Simulation summary

RbGeF2Cl (space group P21/m, no. 11), O_Cl, 1 in 6 by r2SCAN meta-GGA -> net spin moment of the cell 1 μB, largest spin moment on one atom 0.200 μB
Fr2CuF5 (francium copper fluoride) (space group P4/mmm, no. 123), O_F (5-fold site), 20% O by r2SCAN meta-GGA (remark: doubtful: the k-mesh, or the interpolation on it, may be too coarse) -> net spin moment of the cell 2.338 μB, largest spin moment on one atom 0.936 μB
germanium disulphide (GeS2) (space group P42/nmc, no. 137), Ta_Ge, 1 in 8 by DFT-LDA (remark: doubtful) -> net spin moment of the cell 0.000 μB, largest spin moment on one atom 0.001 μB
Y4Sc2O9 (yttrium scandium oxide) (space group C2/m, no. 12), V_Sc[0], 30-atom cell by DFT-LDA -> net spin moment of the cell 1 μB, largest spin moment on one atom 0.396 μB
In3GaAl4P8 (indium gallium aluminum phosphide) (space group P3m1, no. 156), Ge_Al (site 2 of 4), 1 in 12 by r2SCAN+D3(BJ) (remark: doubtful) -> net spin moment of the cell 0.250 μB, largest spin moment on one atom 0.039 μB
awaruite (Ni3Fe), Ir_Ni, 1 in 24 by HSE06 hybrid DFT (remark: doubtful) -> net spin moment of the cell 47.4 μB
α-calcium difluoride, Mn_Ca, 1 in 8 by GGA-PBEsol -> net spin moment of the cell 5 μB, largest spin moment on one atom 4.512 μB
Rb2Na2ThO4 (rubidium sodium thorium oxide) (space group C2/m, no. 12), Pb_Na, 1 in 6 by DFT-LDA (remark: doubtful: the run may have ended in a false, metastable or unconverged electronic or spin state) -> net spin moment of the cell 0.002 μB, largest spin moment on one atom 0.000 μB
Cd5ZnS5Te (space group P3m1), Ag substituting for Cd (site 3 of 5), 1 in 20 by r2SCAN+D3(BJ) (remark: doubtful: the moment doesn't fit the electron count, so bands are partly filled on this k-mesh) -> net spin moment of the cell 0.552 μB, largest spin moment on one atom 0.057 μB
Zn2SeTe (space group P3m1, no. 156), Bi_Te (site 4 of 4), 1 in 12 by r2SCAN+D3(BJ)-ATM (remark: doubtful: the moment doesn't fit the electron count, so bands are partly filled on this k-mesh) -> net spin moment of the cell 0.556 μB, largest spin moment on one atom 0.108 μB
2H-barium nickel trioxide (space group P63/mmc, no. 194), Lu_Ba, 1 in 6 by r2SCAN meta-GGA -> net spin moment of the cell 1 μB, largest spin moment on one atom 0.823 μB
SnSb2Te4 (space group R-3m, no. 166), vanadium substituting for Sb, 1 in 8 by rVV10 (remark: doubtful) -> net spin moment of the cell 2 μB
K4Ta3BiO12 (space group Im-3m), Ti substituting for Ta, 1 in 6 by r2SCAN meta-GGA (remark: doubtful) -> net spin moment of the cell 0.332 μB, largest spin moment on one atom 0.027 μB
Sn2Ge9Si (space group P3m1, no. 156), In_Ge (site 7 of 9), 1 in 36 by r2SCAN+rVV10 (remark: doubtful) -> net spin moment of the cell 0.000 μB, largest spin moment on one atom 0.000 μB
Rb2PdH6 (rubidium palladium hydride) (space group Fm-3m, no. 225), H_i[0], 36-atom cell by MS-B86bl -> net spin moment of the cell 1 μB, largest spin moment on one atom 0.345 μB
Mg3V2O8 (space group Cmce), W substituting for V, 1 in 4 by PBEsol+SOC -> net spin moment of the cell 0.999 μB, largest spin moment on one atom 0.787 μB, largest orbital moment on one atom, in size 0.009 μB
Ba2Ca2PBiO (space group I4mm, no. 107), Ca_i[0], 35-atom cell by vdW-DF2 (remark: doubtful: the moment doesn't fit the electron count, so bands are partly filled on this k-mesh) -> net spin moment of the cell 1.499 μB, largest spin moment on one atom 0.054 μB
BiGaO3 (bismuth gallium oxide) (space group Pmc21, no. 26), Ge_Bi, 1 in 6 by r2SCAN meta-GGA -> net spin moment of the cell 1 μB, largest spin moment on one atom 0.176 μB
Sr3LaTa2Fe2O12 (space group P1, no. 1), F_O (site 3 of 12), 8.33% F by HSE06 hybrid DFT -> net spin moment of the cell 8 μB, largest spin moment on one atom 3.571 μB
RbP2H3O6 (space group P-1), Se substituting for P (site 2 of 2), 1 in 4 by PBEsol+D3(BJ) -> net spin moment of the cell 1 μB, largest spin moment on one atom 0.205 μB
Mg3Al2Se6 (magnesium aluminum selenide) (space group R3, no. 146), Al_i[0], 33-atom cell by WC (remark: doubtful: the moment doesn't fit the electron count, so bands are partly filled on this k-mesh) -> net spin moment of the cell 0.553 μB, largest spin moment on one atom 0.067 μB
rock-salt SnSe (space group Fm-3m), Co substituting for Sn, 3.7% Co by AK13 (remark: doubtful: the moment doesn't fit the electron count, so bands are partly filled on this k-mesh) -> net spin moment of the cell 1.998 μB, largest spin moment on one atom 1.889 μB
CsLiMnTe2 (space group I-4m2), Cr substituting for Mn, 1 in 5 by r2SCAN meta-GGA (remark: not the ground state) -> net spin moment of the cell 24 μB, largest spin moment on one atom 4.535 μB
Sr3TiRuO7 (strontium titanium ruthenium oxide) (space group I4mm, no. 107), V_O[0] (next to 2 Ru), 48-atom cell by HSE06 hybrid DFT -> net spin moment of the cell 8 μB, largest spin moment on one atom 1.641 μB
InGa3Se4 (indium gallium selenide) (space group Pmm2, no. 25), Sb_Se (site 2 of 4), 1 in 16 by N12 (remark: doubtful) -> net spin moment of the cell 0.189 μB, largest spin moment on one atom 0.039 μB
MgCdHgS3 (magnesium cadmium mercury sulfide) (space group Cm, no. 8), V_Hg[0] (site 2 of 2), 24-atom cell by r2SCAN meta-GGA (remark: doubtful: the moment doesn't fit the electron count, so bands are partly filled on this k-mesh) -> net spin moment of the cell 1.778 μB, largest spin moment on one atom 0.405 μB
Hf2TiVO8 (space group Pmmm), neutral Hf vacancy (site 2 of 2), 36-atom cell by r2SCAN meta-GGA -> net spin moment of the cell 1 μB, largest spin moment on one atom 0.487 μB
Ga5Al3P3As5 (space group P3m1, no. 156), Ga_i[0], 48-atom cell by DFT-LDA (remark: doubtful) -> net spin moment of the cell 0.000 μB, largest spin moment on one atom 0.000 μB
inverse perovskite Ti3InN, Rh_Ti, 1 in 24 by optPBE-vdW (remark: doubtful) -> net spin moment of the cell 0.004 μB, largest spin moment on one atom 0.003 μB
Sc5AlN6 (scandium aluminum nitride) (space group Pmmm, no. 47), V_Al[0], 48-atom cell by DFT-LDA (remark: doubtful) -> net spin moment of the cell 0.004 μB, largest spin moment on one atom 0.000 μB
MgSc2HfO6 (magnesium scandium hafnium oxide) (space group R3, no. 146), Nb_Hf, 1 in 4 by r2SCAN meta-GGA -> net spin moment of the cell 0.999 μB
PtN2 (space group Pa-3), Mn substituting for Pt, 25% Mn by r2SCAN+SOC -> net spin moment of the cell 3.001 μB, largest spin moment on one atom 3.248 μB, largest orbital moment on one atom, in size 0.003 μB